Computed values

[PBEsol] MnCu3Al2 in P4/mmm, tetragonal, at the lattice parameters of MnRu3Al2: density of states N(E) averaged over approximately EF ± 0.2 eV = 0.389 states/eV per atom, spin polarization near the Fermi level = -28.02 %, largest single-site spin moment (m_max) = 3.499 μ_B, M_orb for the most magnetic atomic species = 0.004 μ_B
[PBEsol] CoB in I41/amd, tetragonal: density of states N(E) averaged over approximately EF ± 0.2 eV = 0.713 states/eV per atom
[LDA] Zr3Ga in Pm-3m, cubic: density of states N(E) averaged over approximately EF ± 0.2 eV = 0.673 states/eV per atom, mean Fermi velocity ⟨vF⟩ = 3.905 10⁵ m/s
[r2SCAN+rVV10] HfNbSe3Te in P3m1, trigonal: density of states N(E) averaged over approximately EF ± 0.2 eV = 0.456 states/eV per atom, polycrystalline shear modulus in the Voigt-Reuss-Hill approximation = 25.76 GPa, isotropic Young's modulus in the Voigt–Reuss–Hill (VRH) scheme = 62.47 GPa, elastic modulus C11 = 122.1 GPa, elastic modulus C12 = 25.53 GPa, elastic modulus C13 = 9.67 GPa
[HSE06] SrCaPd2Al4Si2 in C2, +1.2% biaxial strain in the (100) plane: density of states N(E) averaged over approximately EF ± 0.2 eV = 0.221 states/eV per atom, strain energy = 2.651 meV per atom, ⟨σ∥⟩ (tension positive) = 1.718 GPa
[vdW-DF3-opt1] Sr2CaNbO6 in C2/m, monoclinic: density of states N(E) averaged over approximately EF ± 0.2 eV = 1.133 states/eV per atom
[HSE06] MnCoB2 in Pmc21, orthorhombic, under 4 GPa (remark: doubtful: the cell isn't fully relaxed): density of states N(E) averaged over approximately EF ± 0.2 eV = 0.235 states/eV per atom, spin polarization near the Fermi level = -15.96 %, largest single-site spin moment (m_max) = 3.352 μ_B
[r²SCAN] CrVZrN3 in P3m1, trigonal: density of states N(E) averaged over approximately EF ± 0.2 eV = 0.398 states/eV per atom, spin polarization near the Fermi level = 47.69 %, largest single-site spin moment (m_max) = 2.559 μ_B
[PBEsol] NbAg3Zn2 in P4/mmm, tetragonal: density of states N(E) averaged over approximately EF ± 0.2 eV = 0.409 states/eV per atom
[rSCAN] BaAg2GeSi in I4mm: density of states N(E) averaged over approximately EF ± 0.2 eV = 0.355 states/eV per atom
[PBEsol] WC-type RuB, under 3 GPa: density of states N(E) averaged over approximately EF ± 0.2 eV = 0.265 states/eV per atom, mean Fermi velocity ⟨vF⟩ = 6.803 10⁵ m/s
[r2SCAN-L] Sc6AlGaO2 in Fmmm, orthorhombic, -0.5% uniaxial deformation along [010]: density of states N(E) averaged over approximately EF ± 0.2 eV = 0.554 states/eV per atom